Calculated properties

[HSE06+D3] triclinic C5H9NO6S in P-1, +3% axial strain in the [001] direction: calculated Eg = 4.61 eV
[hybrid DFT (HSE06)] orthorhombic Cs2SiZn in Cmcm: calculated Eg = 0.97 eV
[DFT-PBEsol] rhombohedral CrZr6 in R-3: calculated Eg = 0.00 eV
[DFT (LDA)] triclinic As2SbSn4 in P1: calculated Eg = 0.00 eV
[hybrid DFT (HSE06)] LaScWO6 in P312: calculated Eg = 4.89 eV
[DSH] monoclinic ordered CdAlSi0.5Ge0.5O4F in C2, -2.4% axial strain in the [010] direction: calculated Eg = 6.32 eV
[DFT-PBEsol] tetragonal BaGe2IrPt in I-4m2: calculated Eg = 0.00 eV
[HSE06@PBE] tetragonal O3W in P-42_1m: calculated Eg = 2.72 eV [lab value: O3W (P21/c): band gap 2.8 eV (approximate)]
[DFT-PBEsol] orthorhombic Al2Cu12LiMg in Imm2: calculated Eg = 0.00 eV
[hybrid DFT (HSE06)] orthorhombic ordered In0.5Al0.5As0.25Sb0.75 in Fmm2: calculated Eg = 1.04 eV
[HSE12s] MnFe4Pt3Pd4 in Pmmm, +3% shear strain between [100] and [010] (remark: not the ground state): calculated Eg = 0.00 eV
[hybrid DFT (HSE06)] rhombohedral CuGdSTe in R-3m, -1% axial strain in the [0001] direction: calculated Eg = 1.70 eV
[HSE06+D3(BJ)] monoclinic C5H4N2O2 in P2_1/m, pressurized to 4 GPa: calculated Eg = 4.19 eV
[vdW-DF-cx] hexagonal Pt5Sc in P6/mmm: calculated Eg = 0.00 eV
[DFT-PBEsol] Co5CuAl4 in P4/mmm: calculated Eg = 0.00 eV
[PBEsol+D3] Ga3AlN4 in Cm: calculated Eg = 2.47 eV [lab value: Al0.25Ga0.75N (alloy, amorphous): optical gap 4.1 eV (film, from transmission cutoff near 300 nm, UV-visible transmission)]
[GW (G₀W₀@HSE06)] orthorhombic Ba4BrGeITe in Imma, Imma ordering, 50% unlike pairs (remark: doubtful: the k-mesh, or the interpolation on it, may be too coarse): calculated Eg = 0.19 eV
[SG4] rhombohedral P2ScZr in R-3m, uniaxial [0001] strain of +2.4%, laterally clamped: calculated Eg = 0.00 eV
[evGW0@r2SCAN] trigonal C4Hf2SiZr in P3m1, P3m1 ordering, 10% unlike pairs: calculated Eg = 1.54 eV
[DFT (r2SCAN)] triclinic AsBiO5Zn in P-1: calculated Eg = 3.72 eV
[hybrid DFT (HSE06)] monoclinic Ba3IrO6 in C2/m: calculated Eg = 1.66 eV
[r2SCAN+rVV10] trigonal MoNbTe4 in P-3m1, -1% (0001) biaxial strain: calculated Eg = 0.00 eV
[DFT (r2SCAN)] orthorhombic PtRhTa2 in Cmmm: calculated Eg = 0.00 eV
[hybrid DFT (HSE06)] orthorhombic ordered K2Na0.25Li0.75Sb in Imm2: calculated Eg = 1.07 eV
[WC] orthorhombic Ga3Nb2Ti in Cmmm: calculated Eg = 0.00 eV
[DFT (LDA)] AuCl3 in P21/c, +1.5% shear strain between [001] and [010]: calculated Eg = 1.05 eV
[DFT (r2SCAN)] cubic CoLi7 in Fm-3m (remark: not the ground state): calculated Eg = 0.00 eV
[WC] Nb15V in Cmmm, +2.25% shear strain between [001] and [100]: calculated Eg = 0.00 eV
[hybrid DFT (HSE06)] tetragonal Fe2InZr in P4/mmm: calculated Eg = 0.00 eV
[AM05] monoclinic S2SbSnY4 in P2/m, -2.4% (010) biaxial strain: calculated Eg = 0.00 eV
[r2SCANh] K4Cd4As2BiSb in I4mm, on the lattice of K4Mg4As2BiSb: calculated Eg = 0.85 eV
[hybrid DFT (HSE06)] orthorhombic As2FeHf4Zr2 in Amm2, -2% axial strain in the [010] direction: calculated Eg = 0.00 eV